First-principles data

compound & system & theory & remark & result \\
\hline
a-SiO$_2$ with 4.1 OH/nm² & reaction O-H* + (O)2WCl3* → (O)3WCl2* + HCl (later ligand exchange; following O-H* + WCl5 → O-WCl4* + HCl and then O-H* + O-WCl4* → (O)2WCl3* + HCl; the grafted W is bonded to two O of the surface), 1.45 nm² surface cell & r2SCAN+rVV10 & may be largely strain; one patch of a glass that a learned potential made & bond distance of the new W-O bond in the product state 1.88 Å \\
bare wurtzite ZnO(10-10) & reaction WF6 → WF5* + F* (dissociative adsorption), 1.34 nm² cell & r2SCAN+rVV10 & - & bond distance of the new W-O bond in the product state 1.81 Å; bond distance of the new F-Zn bond in the product state 2.09 Å \\
a-InGaZnO$_4$ with 6.9 OH/nm² & reaction O-W(NtBu)2(NMe2)* + H2O → O-W(NtBu)2(OH)* + HNMe2 (co-reactant's ligand exchange; following O-H* + W(NtBu)2(NMe2)2 → O-W(NtBu)2(NMe2)* + HNMe2; the grafted W is bonded to one O and one OH of the surface), 1.16 nm² surface cell & r2SCAN+rVV10 & one patch of a glass that a learned potential made & bond distance of the new W-O bond in the product state 1.99 Å \\